DFT results

[r2SCAN+D3(BJ)] YTeBr in Pmmn, +2% biaxial strain in the (001) plane, other dimensions held: ΔE vs. the undeformed cell = 7.610 meV atom⁻¹, average in-plane normal stress (+ tensile, − compressive) = 1.675 GPa
[non-SCC DFTB (tight binding)] SiO2 in C2, -1.6% biaxial strain in the (010) plane: ΔE vs. the undeformed cell = 2.166 meV atom⁻¹, average in-plane normal stress (+ tensile, − compressive) = -1.508 GPa